With vdW-DF, we obtain for SnO (space group Pca21) a m_h* (harmonic average over directions) of 1.161 m₀.
With MVS, we obtain for the Ni4P2Y(001) surface (space group P42/mnm, no. 136) (8.9 Å slab) a vacuum work function of 4.13 eV.
With rMS-RPBEl, we obtain for a neutral native In interstitial (In_i) in In3Ti5 (space group Cmmm, no. 65) (calculated in a cell of 32 atoms) an electronic DOS in a window of about ±0.4 eV centered on the Fermi energy of 1.091 states/eV per atom.
With r2SCAN+D3(BJ), we obtain for the Ge3SiSn2(100) surface (space group I-4m2, no. 119) (d_slab = 8.4 Å, hydrogen termination) a computed energy band gap of 0.88 eV.